Simulation summary

[SevenNet-l3i5 (machine-learned potential)] Heusler MnFe2Al (remark: not the ground state): bulk modulus = 184 GPa